HSE06 run on InVF4 (C2/c) finished: calculated band gap = 2.1 eV
HSE06 run on Cu2HgSnSe2S2 (C2) finished: calculated band gap = 0.5 eV
HSE06 run on ordered Na0.5Li0.5F (R-3m) finished: calculated band gap = 9.6 eV
HSE06 run on Ce3PrNd2N6 (C2/m) (remark: 4f levels left out) finished: calculated band gap = 0.0 eV
r2SCAN run on LaCuAl2Si (I4mm) finished: calculated band gap = 0.0 eV
HSE06 run on Cs2NpBr5Cl (I4mm) finished: calculated band gap = 3.3 eV
HSE06 run on Bi3MnO7 (Pm) finished: calculated band gap = 1.2 eV
r2SCAN run on Sc3HfRu4 (R-3m) finished: calculated band gap = 0.0 eV